HSE gives Mo5Nb4Ti(110) (space group P4/mmm, no. 123) (6.8 Å film) (remark: doubtful: it includes the strain energy of another functional's geometry) a surface formation energy of 2.81 J/m^2. HSE gives Ti2CAs(11-20) (space group R-3m, no. 166) (6.3 Å film) (remark: doubtful: it includes the strain energy of another functional's geometry) a surface formation energy of 1.98 J/m^2. LDA gives the (10-10) surface of SrMgAu2Ga2 (space group P-3m1) (3.9 Å film) (remark: doubtful: it includes the strain energy of another functional's geometry) a surface formation energy of 1.36 J/m^2. r²SCAN predicts that Pb3S2Te(010) (space group C2/c, no. 15) (13.0 Å film) has a surface formation energy of 0.23 J/m^2. vdW-DF3-opt2 predicts that the (001) surface of Mg3WN3 (space group Cmcm) (11.1 Å film) (remark: doubtful: it includes the strain energy of another functional's geometry) has a surface formation energy of 1.20 J/m^2. HSE gives InTi4SiC2(11-20) (space group P-6m2, no. 187) (4.6 Å film) (remark: doubtful: it includes the strain energy of another functional's geometry) a surface formation energy of 2.43 J/m^2. r²SCAN+D3(BJ)-ATM predicts that Zn3YMg3(0001) (space group P63/m, no. 176) (9.1 Å film) has a surface formation energy of 1.07 J/m^2. PBEsol+U+SOC gives AgErTe2(100) (space group P-421m, no. 113) (3.5 Å film) (remark: doubtful: it includes the strain energy of another functional's geometry) a surface formation energy of 0.63 J/m^2. r²SCAN gives VZn2AcN4(100) (space group I-42m, no. 121) (13.4 Å film) a surface formation energy of 1.40 J/m^2. r²SCAN+D4 predicts that Sr2SiO4(001) (space group Fddd, no. 70) (12.9 Å film) (remark: doubtful: it includes the strain energy of another functional's geometry) has a surface formation energy of 0.89 J/m^2. r²SCAN+SOC predicts that the (110) surface of YbIr (space group Pm-3m) (13.9 Å film) (remark: doubtful: it includes the strain energy of another functional's geometry) has a surface formation energy of 1.61 J/m^2. WC gives the (11-20) surface of HfTeH2 (space group R3m) (10.6 Å film) (remark: doubtful: it includes the strain energy of another functional's geometry) a surface formation energy of 0.79 J/m^2. rev-vdW-DF2 predicts that Ag5Pt(110) (space group P4/mmm, no. 123) (6.0 Å film) (remark: doubtful: it includes the strain energy of another functional's geometry) has a surface formation energy of 1.29 J/m^2. r²SCAN+SOC predicts that the (110) surface of InGaAs2 (space group I-42d) (12.5 Å film) (remark: doubtful: it includes the strain energy of another functional's geometry) has a surface formation energy of 0.64 J/m^2. optB88-vdW predicts that BiLuSr2O6(010) (space group P21/c, no. 14) (5.9 Å film) (remark: doubtful: it includes the strain energy of another functional's geometry) has a surface formation energy of 1.38 J/m^2. r²SCAN+rVV10 predicts that Co6Ru(10-11) (space group R-3, no. 148) (12.4 Å film) (remark: doubtful: it includes the strain energy of another functional's geometry) has a surface formation energy of 3.03 J/m^2. r²SCAN predicts that the (010) surface of TaNb3As2P2 (space group Cm) (6.8 Å film) has a surface formation energy of 2.52 J/m^2. MS0 gives Cu3Ag2(101) (space group I4/mmm, no. 139) (8.2 Å film) (remark: doubtful: it includes the strain energy of another functional's geometry) a surface formation energy of 1.37 J/m^2. HSE gives the (010) surface of SrSb2 (space group P21/m) (13.0 Å film) (remark: doubtful: it includes the strain energy of another functional's geometry) a surface formation energy of 0.54 J/m^2. MACE-MPA-0 (machine-learned potential) gives Pt2Mg3Ba2(110) (space group C2/m, no. 12) (4.0 Å film) a surface formation energy of 0.53 J/m^2. PET-OMat-S (machine-learned potential) predicts that the (010) surface of HfIrAl2 (space group Cmcm) (9.6 Å film) has a surface formation energy of 1.60 J/m^2. GGA-PBEsol predicts that WTaN(100) (space group P4/nmm, no. 129) (4.6 Å film) has a surface formation energy of 3.59 J/m^2. HISS gives SnAg2BeS4(100) (space group I-42m, no. 121) (13.1 Å film) (remark: doubtful: it includes the strain energy of another functional's geometry) a surface formation energy of 0.81 J/m^2. HSE predicts that InNiCoSb(100) (space group P21, no. 4) (4.9 Å film) (remark: doubtful: it includes the strain energy of another functional's geometry) has a surface formation energy of 0.08 J/m^2.